DFT results

4H-SiC (P63mc), Zn on Si's site, 4H polytype, charge +1, spin 3/2, on the hexagonal site of Si, about C3v symmetry, nucleus: C with 4 Si at 1.88 to 1.90 Å, 2.95 Å from the atom with the most spin, mean of 3 alike by PBEsol on HSE06 geometries => A_iso(¹³C) 1.92 MHz, anisotropic ¹³C HFC A_aniso (A∥ = A_iso + 2A_aniso) 1.43 MHz, atomic spin population (Voronoi partitioning) 0.047 electrons